{"formula": "crystalline W3HfN4 on an a-HfO2 substrate, with 4.5 O/nm² at the interface", "xc": "DFT (r2SCAN)", "remark": "a learned potential made the glass", "electrode work function (WF) after interface cleavage [eV]": 5.876}
{"formula": "interface between ScAl3 and ZnO(0001)", "xc": "r²SCAN with HSE06 band edges", "remark": "this method failed its lab check", "φBn [eV]": -0.62, "φBp [eV]": 3.12}
{"formula": "ZnSiAs2(110) (I-42d)/CuInS2(110) (I-42d) interface", "xc": "hybrid DFT (HSE06)", "remark": "not checked against measurements", "valence band offset Ev(ZnSiAs2) − Ev(CuInS2) [eV]": 0.46, "conduction band offset Ec(ZnSiAs2) − Ec(CuInS2) [eV]": 0.96}
{"formula": "interface between AuGa2 and BP(110)", "xc": "DFT (r2SCAN)", "specific interface energy γi [J m⁻²]": 1.44}
{"formula": "Re(0001)–Ti-terminated TiB2(0001) interface", "xc": "r²SCAN+rVV10", "work of separation [J m⁻²]": 5.38, "work of adhesion (capped at twice the metal surface energy) [J m⁻²]": 5.38, "equilibrium contact angle [degrees]": 47, "film–substrate separation [Å]": 2.34}
{"formula": "Be in place of Ge or Si at the interface of Si0.5Ge0.5 on Si(111)", "case": "1.95×10¹⁴ per cm²", "xc": "hybrid DFT (HSE06)", "remark": "the alloy is an ordered stand-in", "relative energy when substituting for Si in the bulk-like region of Si (main interface site = 0) [eV]": 0.65, "energy change on moving the impurity from the main interface site to the Si site in the second atomic layer of Si0.5Ge0.5 [eV]": 0.00, "energy at the Si site in bulk Si0.5Ge0.5 relative to the main interface site [eV]": -0.06}
{"formula": "interface between Pd and GaP(110)", "xc": "r²SCAN with HSE06 band edges", "remark": "this method failed a lab check: a barrier's change between two contacts on one III–V crystal; this method failed a lab check: a barrier's change between two nitrides or other such compounds on Si or Ge", "φBn [eV]": 1.29, "φBp [eV]": 0.95, "experiment": "Pd on GaP: Schottky barrier for electrons 1.35 eV (300 K, 22-32 Å Pd interlayer under Au, average of three near-ideal diodes, photoemission and C-V)"}
{"formula": "Sc3Ir on amorphous HfO2", "xc": "DFT (r2SCAN)", "remark": "a learned potential made the glass", "electrode work function (WF) after interface cleavage [eV]": 3.099, "work of separation with slabs frozen at the interface geometry [J m⁻²]": 3.721}
{"formula": "InGaP2(112) (P-4m2) [zincblende (110)]/AlAs(110) (F-43m) interface", "xc": "hybrid DFT (HSE06)", "remark": "not checked against measurements", "valence band offset Ev(InGaP2) − Ev(AlAs) [eV]": 0.16, "conduction band offset Ec(InGaP2) − Ec(AlAs) [eV]": -0.03}
{"formula": "interface between MgGa2 and ZnO(0001)", "xc": "DFT (r2SCAN)", "specific interface energy γi [J m⁻²]": -2.56}
{"formula": "K3Bi(0001) (P63/mmc)/SnTe(100) (Fm-3m)", "xc": "r²SCAN+rVV10", "work of separation [J m⁻²]": 0.59, "d_min (film–substrate) [Å]": 3.02, "interface dipole Δ [eV]": -2.25}
{"formula": "a-Hf0.6Zr0.4O2–1L-MoS2 interface", "xc": "DFT (r2SCAN)", "remark": "a learned potential made the glass; this method failed its lab check", "mass density of the insulator [g cm⁻³]": 7.466, "insulator ε∞": 4.256}
{"formula": "interface between YSi and AlAs(110)", "xc": "r²SCAN with HSE06 band edges", "remark": "this method failed a lab check: a barrier's change between two contacts on one III–V crystal; this method failed a lab check: a barrier's change between two nitrides or other such compounds on Si or Ge", "φBn [eV]": 0.59, "φBp [eV]": 1.41}
{"formula": "Sc4C3(110) (I-43d)/In4Sn3O12(001) (P-1)", "xc": "r²SCAN+rVV10", "work of separation [J m⁻²]": 3.99, "d_min (film–substrate) [Å]": 1.98, "interface dipole Δ [eV]": -1.04}
{"formula": "Tl(0001)–quartz-structured SiO2(0001) interface", "xc": "r²SCAN+rVV10", "remark": "this method failed a lab check: a work of adhesion's change between two substrates", "work of separation [J m⁻²]": 0.24, "work of adhesion (capped at twice the metal surface energy) [J m⁻²]": 0.24, "equilibrium contact angle [degrees]": 120}
{"formula": "R-3m MgAl2Se4(0001) on Pmn21 Cu2HgSiSe4(010)", "xc": "r²SCAN+rVV10 with HSE06 band edges", "valence band offset Ev(MgAl2Se4) − Ev(Cu2HgSiSe4) [eV]": 0.08, "conduction band offset Ec(MgAl2Se4) − Ec(Cu2HgSiSe4) [eV]": 1.00}
{"formula": "F-43m AgI(110) on F-43m AlAs(110)", "xc": "r²SCAN+rVV10", "work of separation [J m⁻²]": 0.59, "d_min (film–substrate) [Å]": 2.49, "interface dipole Δ [eV]": 0.07}
{"formula": "Ga-doped type-A NiSi2/Si(111) interface (Ga on Si site)", "case": "0.49×10¹⁴ per cm²", "xc": "DFT (r2SCAN)", "remark": "an idealized interface; this method failed its lab check", "energy change on moving the impurity from bulk silicon to the interface [eV]": -0.65, "ΔE_seg (NiSi2 bulk → interface) [eV]": 0.42, "change in electron barrier height upon doping [eV]": 0.02}
{"formula": "TaAs2(100) (C2/m)/GdAlO3(100) (Pnma)", "xc": "r²SCAN+rVV10", "d_min (film–substrate) [Å]": 2.00, "interface dipole Δ [eV]": 1.37}
{"formula": "Mo2N on InGaP2(001)", "xc": "DFT (r2SCAN)", "specific interface energy γi [J m⁻²]": 1.09}
{"formula": "CaP(10-10) (P-62m)/Cu2CdSnTe4(101) (I-42m) interface", "xc": "r²SCAN+rVV10 with HSE06 band edges", "valence band offset Ev(CaP) − Ev(Cu2CdSnTe4) [eV]": 0.05, "conduction band offset Ec(CaP) − Ec(Cu2CdSnTe4) [eV]": 0.56}
{"formula": "BaTiO3(11-20) (R3m)/TiNiSn(110) (F-43m) interface", "xc": "r²SCAN+rVV10 with HSE06 band edges", "valence band offset Ev(BaTiO3) − Ev(TiNiSn) [eV]": -3.44, "conduction band offset Ec(BaTiO3) − Ec(TiNiSn) [eV]": -0.36}
{"formula": "Ga2AsP(100) (P-4m2) [zincblende (110)]/Ge(110) (Fd-3m) interface", "xc": "r²SCAN+rVV10 with dielectric-dependent hybrid r²SCAN band edges", "remark": "not checked against measurements", "valence band offset Ev(Ga2AsP) − Ev(Ge) [eV]": -0.78, "conduction band offset Ec(Ga2AsP) − Ec(Ge) [eV]": 0.45}
{"formula": "Sb2Te2Se(0001) (R-3m)/HfO2(101) (P42/nmc)", "xc": "r²SCAN+rVV10", "work of separation [J m⁻²]": 0.33, "d_min (film–substrate) [Å]": 3.20, "interface dipole Δ [eV]": -0.22}